DFT results

GGA-PBEsol gives GeAs₂S₂Te₂ (#25) a ΔEf of 0.02 eV per atom. GGA-PBEsol predicts that Ge₁₃C (#119) has a ΔEf of 0.19 eV per atom. PET-OMAD-S (machine-learned potential) predicts that Ga₂AgPt₃ (#123) has a ΔEf of -0.44 eV per atom. GGA-PBEsol predicts that Y₂LaCaTe₄ (#74) (ordered, space group Imma, 46% unlike pairs) has a ΔEf of -1.50 eV per atom. HSE predicts that MgBaSi (#194) (remark: doubtful: it includes the strain energy of another functional's geometry) has a ΔEf of -0.35 eV per atom. MACE-MPA-0 (machine-learned potential) gives Ta5Nb (P-3m1) a ΔEf of 0.00 eV per atom. MACE-MPA-0 (machine-learned potential) predicts that fluorite TiO₂ (#225) has a ΔEf of -2.93 eV per atom. When TiO2 (phase not stated) is measured, the formation enthalpy is -944.7 kJ/mol, or -3.264 eV/atom (298 K). MACE-MPA-0 (machine-learned potential) predicts that CdPb4Se3Te2 (Cm) has a ΔEf of -0.48 eV per atom. GGA-PBEsol predicts that VZrCaSrO₆ (#216) has a ΔEf of -3.05 eV per atom. rev-vdW-DF2 gives PbGeO3 (Pmmn) a ΔEf of -1.36 eV per atom. r2SCAN+rVV10 gives LaSO (#64) (remark: doubtful: it includes the strain energy of another functional's geometry) a ΔEf of -3.02 eV per atom. GGA-PBEsol gives InCdSbTe (#160) a ΔEf of -0.21 eV per atom. SCAN gives RbKNaSb (P-6m2) a ΔEf of -0.51 eV per atom. PET-OMat-S (machine-learned potential) predicts that Sn₂Os₂Pu (#139) has a ΔEf of 0.25 eV per atom. r²SCAN predicts that Sc2TiN3 (Cmcm) has a ΔEf of -2.10 eV per atom. MACE-MPA-0 (machine-learned potential) gives Y₂TeO₆ (#121) a ΔEf of -2.47 eV per atom. r2SCAN-L gives WNbSi₂C₄ (#156) a ΔEf of 0.07 eV per atom. optB88-vdW gives CoPtNi2Al4 (I4mm) (remark: doubtful: it includes the strain energy of another functional's geometry) a ΔEf of -0.71 eV per atom. GGA-PBEsol predicts that BaAu2Si (P63/mmc) has a ΔEf of -0.47 eV per atom. MS0 predicts that BiSnAg₂Au₂ (#63) (remark: doubtful: it includes the strain energy of another functional's geometry) has a ΔEf of -0.09 eV per atom. r²SCAN gives Ga₂Al (#139) a ΔEf of 0.11 eV per atom. GGA-PBEsol predicts that Zr₂PbBaO₆ (#38) has a ΔEf of -2.99 eV per atom. vdW-DF2 gives IrYP (#187) a ΔEf of -1.11 eV per atom. BEEF-vdW predicts that Cd₄SrO₅ (#12) (remark: doubtful: it includes the strain energy of another functional's geometry) has a ΔEf of -1.42 eV per atom. GGA-PBEsol gives NiUSr₂O₆ (#225) a ΔEf of -2.69 eV per atom. BLYP predicts that NaYBaTe₃ (#63) has a ΔEf of -1.54 eV per atom. r²SCAN predicts that ordered Ba₀.₂₅Ca₀.₇₅GeO₃ (#6) (remark: doubtful: it includes the strain energy of another functional's geometry) has a ΔEf of -2.44 eV per atom. r²SCAN gives LiYO₂ (#194) a ΔEf of -3.12 eV per atom. r²SCAN gives CsHTe (#11) a ΔEf of -0.68 eV per atom. RPA@r2SCAN predicts that Al₄NiCoRu₂ (#123) has a ΔEf of -0.62 eV per atom. GGA-PBEsol predicts that PbCuAu₂Te₄ (#121) has a ΔEf of -0.02 eV per atom. WC gives ordered In₀.₆Al₀.₄P (#160) (remark: doubtful: it includes the strain energy of another functional's geometry) a ΔEf of -0.34 eV per atom.